Computed values

crystal, space group, method, result
Pt4B, "Pmma, no. 51", DFT-r2SCAN, volumetric mass density 18.15 g/cm^3; decomposition energy (negative if stable) 17 meV atom⁻¹; cohesive energy 5.96 eV atom⁻¹; total density of states (TDOS) at EF 0.56 per eV per atom
LiCuAl, "P-62m, no. 189", DFT-r2SCAN, volumetric mass density 4.06 g/cm^3; decomposition energy (negative if stable) 73 meV atom⁻¹; cohesive energy 3.19 eV atom⁻¹; total density of states (TDOS) at EF 0.26 per eV per atom
K2Ga6Se7, "P-6, no. 174", r²SCAN+rVV10, volumetric mass density 4.10 g/cm^3; cohesive energy 3.45 eV atom⁻¹
Mo4O11I2, "C2, no. 5", r²SCAN+rVV10, volumetric mass density 4.59 g/cm^3; cohesive energy 5.24 eV atom⁻¹